Computed values

CdMgSSe [P3m1] by DFT-PBEsol -> volume 25 Å³/atom
P2PtZr [P4/nmm, #129] by DFT-PBE -> ΔEf -0.8 eV atom⁻¹
Ga3AsSb2 [I-4m2], +1.5% biaxial strain in the (001) plane by DFT (LDA) -> perpendicular strain ε⊥ along the (001) normal -1.487 %
InWO3 [Pm-3m], -0.75% uniaxial strain along [001] by DFT-PBEsol -> density 9.297 g cm⁻³, average nearest-neighbor distance 2.139 Å, shortest In–neighbor distance in the first coordination shell 2.793 Å, longest In–neighbour distance in the first coordination sphere 2.806 Å, average lateral strain 0.186 %
NbVN2 [Pmm2], +0.8% biaxial strain in the (001) plane by DFT-r2SCAN -> lowest Γ-point phonon frequency excluding acoustic modes (imaginary reported as negative) 260.9 cm⁻¹
ordered Ga0.5Al0.5P0.5Sb0.5 [Pmm2, #25] by DFT-PBE -> volume 25 Å³/atom
CdCoO2 [P-4m2], -0.5% uniaxial strain along [110] by MACE-MPA-0 (machine-learned potential) -> strain energy Es 0.042 meV/atom, stress along the uniaxial loading direction (positive for tension) -0.188 GPa
HfTaN2 [Amm2], +3% uniaxial strain along [001] by DFT-PBEsol -> unit-cell edge length a 5.442 Å, unit-cell parameter b 9.024 Å, unit cell dimension c 5.404 Å, density 14.55 g cm⁻³, average nearest-neighbor distance 2.206 Å, shortest Hf–neighbor distance in the first coordination shell 2.216 Å
Cu2NiO3 [P42/mmc, #131], -1.2% uniaxial strain along [110] by PET-MAD-S 1.6 (machine-learned potential) -> volume 10 Å³/atom
antimony [Pm-3m, #221], started as Pm-3m by DFT (LDA) -> total energy with respect to the R-3m structure 0.00 meV/atom
K2O6SbTa [P4/mmm, #123], +3% uniaxial strain along [110], other dimensions held by DFT-r2SCAN (remark: doubtful) -> hole effective mass (harmonic mean over directions) 1.242 m₀
BiInLa2O6 [P-6m2, #187] by revPBE -> calculated minimum direct band gap 2.733 eV